optB88-vdW on rev-vdW-DF2 geometries gives an ordered monolayer of the phosphonic acid C7H9O3P (R-PO(OH)2 → RPO3H* + ½ H2, R = benzyl) on pristine RuAl(110) (grafting density 3.99 molecules/nm², 2 per simulation cell) (remark: not checked against measurements; r2SCAN+rVV10's magnetism here may be an artefact; noisy by about 0.05 eV) a work function of the bare surface of 4.92 eV.
rev-vdW-DF2 gives the reaction MoBr* + H* → Mo* + HBr* on Mo/Si-terminated tetragonal MoSi2(110) (remark: a lower path, on which other bonds change too, may exist) a d_TS(Mo-Br), breaking bond of 4.62 angstrom, a r(Br···H) of the newly forming bond in the transition structure of 1.60 angstrom, a magnitude of the imaginary frequency at the transition state in the rigid-slab approximation of 348 1/cm, a transition-state net Bader charge of the adsorbate of -0.31 e and a ZPE difference between transition state and initial state of -0.06 eV.
DFT-HSE06 predicts that Mg on In's site next to P on In's site in zinc-blende InP (space group F-43m) (in its lowest form at each charge) has a trace of the relaxation volume tensor for q = +1, E_F at the VBM of -18.0 Å^3, a relaxation volume in charge state +1 with the Fermi level at the conduction band minimum of -3.8 Å^3, a minimum dE_f/dε over defect orientations for biaxial tensile strain in the (001) plane, q = +1, E_F at the VBM of 61 meV/%, a largest (most positive) strain derivative of the formation energy among defect orientations, (001) biaxial tension, charge state +1, Fermi level at the valence band maximum of 78 meV/%, a minimum ∂E_form/∂ε over orientations, uniaxial tension along [110] with lateral relaxation, charge state +1, Fermi level at E_v of 26 meV/% and a maximum strain derivative of the defect formation energy over orientations, uniaxial tension along [110], charge state +1, Fermi level at the VBM of 39 meV/%.
DFT-r2SCAN predicts that an O atom (neighbours Zn at 1.97 Å (which has 4 O), In at 2.02 Å (5 O), Zn at 2.04 Å (5 O); 3.74 Å from the defect) at an O vacancy (charge 0; the missing O was bonded to 1 In and 3 Zn; nearest metals Zn at 1.9 Å, In at 2.2 Å, Zn at 2.3 Å, Zn at 2.3 Å and In at 3.3 Å) in amorphous InZnO_x (In/Zn = 2/1) (remark: not checked against measurements; a learned potential made the glass; includes a lasting rearrangement of the glass; with the core hole its sign may differ) has an initial-state ΔBE(O 1s) vs. the O mean in the defect-free film of -0.04 eV and an initial-state O 1s core-level binding energy shift relative to the same atom in the defect-free structure of 0.36 eV.
transition-state theory on r2SCAN+rVV10 with PBEsol's prefactor predicts that a Pd monomer on Zr(0001) (remark: this method missed its lab check on barriers; the slab's magnetism may be an artefact) has a hopping rate per path in the easiest direction at 25 °C of 8.3e+07 s⁻¹, a hopping rate per path in the easiest direction at 100 °C of 6.7e+08 s⁻¹, a hopping rate per path in the easiest direction at 250 °C of 7.2e+09 s⁻¹ and a hopping rate per path in the easiest direction at 400 °C of 2.7e+10 s⁻¹.
PBE0-D3(BJ) on r2SCAN+rVV10 geometries gives the reaction Si-CH3 + H2S → Si-SH + CH4 of one molecule with one Si-CH3 bond in low-k organosilicate glass (SiCOH) with a 1:3 CH3:Si ratio (Si30C10O55H30 supercell) (one bond selected for low E_TS, r = 1.84 Å, θ(Si–C–X) = 109°/111°/112°, nearest neighbors of attacked Si: 3 O and 1 C, of leaving C: 3 H and 1 Si) (remark: barely checked against measurements; the glass is a bond-switching model; probably about 0.2 eV too low, to judge by coupled cluster on molecules) a saddle-point energy (isolated molecule + pristine glass taken as zero) of 2.02 eV and an activation energy relative to the molecule's lowest-energy state next to the bond of 2.50 eV.
r2SCAN+rVV10 gives the band of the Si-O stretch of OH bonded to Si (mixed with the Si-O stretch of O bonded to Ga and Si; one mode per cell) at the reacting site after the step O-Si(SiCl3)Cl2* + H2O → O-Si(SiCl3)Cl(OH)* + HCl (earlier: Si2Cl6 binds at O-H and loses Cl as HCl; SiCl3 = trichlorosilyl) on a-InGaZnO4 terminated by OH at an areal density of 6.9 nm⁻² (1.2 nm² per periodic cell) (remark: one small patch, and a learned potential made the glass; the product may have lower forms) a mean bond length ⟨r⟩ of the stretching bonds of 1.604 angstrom, a Cartesian interatomic force constant along the bond of 31.2 eV/Å² and a weight of the assigned motion in the band of 59 %.
PBEsol on HSE06 geometries predicts that Co at the Mg position in MgO (charge -1, spin 1, about Oh symmetry, nucleus: O with 5 Mg at 2.01 to 2.08 Å and 1 Co at 2.21 Å, 2.21 Å from the atom with the most spin, mean of 6 alike) has an isotropic ¹⁷O hyperfine constant A_iso of -17.2 MHz, an axial component of the ¹⁷O hyperfine tensor, (A∥ − A_iso)/2 of -3.10 MHz, a ¹⁷O NQCC of -0.85 MHz and a N↑ − N↓ in the atom's Voronoi cell of 0.025 electrons.
optB88-vdW on rev-vdW-DF2 geometries predicts that an ordered monolayer of the carboxylic acid C11H5F17O2 (R-COOH → RCOO* + ½ H2, R = 1H,1H,2H,2H-perfluorodecyl) on pristine ZrN(100) (grafting density 3.18 molecules/nm², 2 per simulation cell) (remark: not checked against measurements) has an average reaction energy per adsorbate (uncoated surface and gas as reference, negative = favourable) of -4.19 eV.
DFT-r2SCAN predicts that flat-held layered hexagonal AlN containing P substituents on 2.08% of anion sites (unstrained Al48PN47 supercell) (remark: not checked against measurements) has a relative energy (wurtzite phase = 0) of 253.2 meV per formula unit.
PBEsol on HSE06 geometries gives Si on B's site next to Si on B's site in h-BN (space group P63/mmc) (at the measured lattice, charge +1, spin 1/2, about C1 symmetry, nucleus: N with 1 B at 1.43 Å and 2 Si at 1.65 to 1.71 Å, 1.71 Å from the atom with the most spin) an isotropic part of the nitrogen-14 hyperfine tensor of 19.7 MHz, an axial part b of the ¹⁴N hyperfine interaction (A∥ = a_iso + 2b) of 3.79 MHz, an e²Qq/h (¹⁴N) of -1.72 MHz and a N↑ − N↓ in the atom's Voronoi cell of 0.076 electrons.
r2SCAN + T-matrix and Boltzmann transport predicts that interstitial Si in cubic BAs (space group F-43m) (neutral) (remark: this method missed its lab check; rough, as it's largely extrapolated to long waves; its structure depends on the supercell's size) has a κ_lat(300 K) at a defect concentration of 1×10²¹ cm⁻³ of 22.3 W/mK.
optB88-vdW//rev-vdW-DF2 predicts that CH3CH2OH adsorbed on the (111) face of rhodium after preadsorption of 1.9 C5H4CH3 groups per nm² (slab cell with a surface area of 1.57 nm²) (remark: the same calculation in rev-vdW-DF2 missed its lab check on clean surfaces) has an E_ads (negative if bound) of -0.73 eV.
LDA on rescaled PBEsol geometries gives a W(312) slab (space group Im-3m) (stepped surface with (211) terraces, unreconstructed) (remark: not checked against measurements) a work function of 4.70 eV. In the lab, W (bcc, Im-3m) shows a work function of 4.5 eV.
DFT-r2SCAN predicts that Pt at the In position in InAlP2 (space group P-4m2) has a r_min(Pt–P), charge state q = -2 of 2.35 angstrom and a distance of the Pt atom from the lattice site, charge -2 of 0.03 angstrom.
r2SCAN with HSE06 band edges predicts that As on Al's site in Ga3AlP4 (space group P-43m) (an ordered alloy) (remark: such peaks were too low in GaN) has an emission peak energy for radiative hole capture in charge state 0 of 1.17 eV.
CCSD(T)//ωB97X-D3(BJ) predicts that the gas-phase dissociative ionization e⁻ + AlMe(acac) → AlMe⁺ + acac + 2 e⁻ (acac: acetylacetonato) (remark: not checked against measurements) has a thermochemical threshold at 0 K of 11.86 eV.
DD-r2SCAN gives Cr on La's site in hexagonal La2O3 (space group P-3m1) (net spin 2 μB at charge +1 and 3 μB at charge 0) (remark: such values missed their lab check) a PL FWHM (0 K, electron capture, initial charge +1) of 0.63 eV.
r2SCAN on PBEsol geometries gives randomly placed Ga atoms on Al sites in Al3Sc (space group Pm-3m) (25.0 per 100 lattice sites, or 33% of the Al sites) a density of states at the Fermi level of 0.32 states/(eV atom).
DFT-r2SCAN gives heavily carbon-doped BP (F-43m, 2.7×10²¹ dopant atoms/cm³ on 6.25% of the phosphorus sites) (non-SOC calculation, ordered array of neutral impurities, host at its undoped r2SCAN lattice constants) (remark: the same calculation in HSE06 missed its lab check) a hole optical mass from rigid-band filling of the pure host to the same carrier concentration of 0.446 m₀ and an unscreened plasmon energy of the undoped host at matched hole density in the rigid-band approximation (RBA) of 2.88 eV.
PBEsol with a finer k-mesh on r2SCAN+rVV10 geometries gives a shorted capacitor of wurtzite Al0.67Sc0.33N (0001) between Ti-ended TiN(111) electrodes (8 cation planes thick, ordered alloy with zigzag chains of the rarer cation, rock-salt TiN strained to fit the film, single domain, with Ga in place of all the outermost cations at its top interface, at the top electrode) (remark: the same calculation in r2SCAN+rVV10 missed its lab check; the electrode is strained by up to 5.6%; an interface reacted; carriers spilled into the film in r2SCAN+rVV10, so barriers and fields reflect a pinned band edge, not the interface; includes any change in the interface's bonding) an n-type Schottky barrier for P away from the electrode relative to P toward it of -1.18 eV.
ωB97M(2)//PBE0-D3(BJ) gives the gas-phase reaction CH3C(CH3)NCHCH2 → CH3C(CH3)NH + C2H2 (remark: not checked against measurements) a heat of reaction, ΔH, at 298 K of 140.2 kJ mol⁻¹.
HISS gives F at the N position adjacent to Ge at the Ga position in GaN (N↑ − N↓ equivalent to 0 μB at q = +3 and 1 μB at q = +2) (remark: one charge is never the lowest (negative U); the pair isn't bound at some charges; from an extrapolated curve; such values missed their lab check) an energy released on relaxing charge state +2 from the equilibrium geometry of charge state +3 to its own of 2.07 eV.
DFT (LDA) gives neodymium-doped ZrO2, antipolar orthorhombic phase (Pbca), 6.25% of cation sites doped, 1.56% of oxygen sites vacant as compensation (lattice-matched to the polar phase's (001) plane under +2% biaxial strain, own minimum-energy orientation, cation disorder from a single Zr30Nd2O63 SQS) (remark: not checked against measurements) a shortest pseudocubic lattice parameter of 4.932 angstrom, a middle pseudocubic lattice parameter of 5.140 angstrom and a longest cell edge in the pseudocubic setting of 5.339 angstrom.